Computed values

Q: What does GGA-PBE give for Zr2TaTiSi4 (space group Pm) (1 + 1 superlattice)?
A: The ΔHf is -0.77 eV per atom.

Q: What does PBE+D3(BJ) give for rhombohedral NbSTe (space group R3m)?
A: The calculated density is 6.446 g/cm^3, the average nearest-neighbor distance is 2.572 angstrom, the a is 3.463 angstrom, the c-axis length is 18.79 angstrom and the average distance between Te and its 3 nearest neighbours is 2.804 angstrom.

Q: What does MS2 give for tetragonal InLi2Sb (space group P4/mmm)?
A: The N(E) within ~0.4 eV of EF is 0.294 states/eV per atom.

Task: estimate the rev-vdW-DF2 result for a sheet of C (two layers, parallel, C over a hollow).
Answer: a 2.465 angstrom, average nearest-neighbor distance 1.423 angstrom, geometric thickness (center to center of the outermost atoms) 3.345 angstrom and distance between the centres of the two layers 3.344 angstrom

Q: What does LDA give for rhombohedral LiNaO6Ta2 (space group R3)?
A: The V/N is 11.0 Å3/atom.

Q: What does GGA-PBE give for tetragonal Ag2Cu4NiPt (space group P4/mmm) (m/n superlattice, m = 2, n = 2) (remark: doubtful: it includes the strain energy of another functional's geometry)?
A: The ΔHf is 0.07 eV per atom.

Task: estimate the GGA-PBEsol result for tetragonal CdCu2K2MnS4 (space group P-4m2) (m/n superlattice, m = 2, n = 2).
Answer: magnetic moment per atom 0.50 Bohr magnetons per atom

Q: What does rev-vdW-DF2 give for a freestanding sheet of tantalum disulphide (parallel bilayer, S-on-Ta stacking)?
A: The work function φ is 5.29 eV.

Task: estimate the LDA result for TaNbC2 (space group P-6m2).
Answer: N(E) within ~0.4 eV of EF 0.763 states/eV per atom

Q: What does PW91 give for Ni2MnFe (space group P-6m2) (1 + 1 superlattice)?
A: The ΔHf is 0.05 eV per atom.

Task: estimate the GGA-PBE result for monoclinic AlGaPSb (space group Pm) (m/n superlattice, m = 2, n = 2).
Answer: ΔHf -0.25 eV per atom

Task: estimate the LDA result for a freestanding sheet of Ga2SSe (bilayer, 180° twist, S on top of Se) (remark: doubtful).
Answer: E_vac − E_VBM 5.52 eV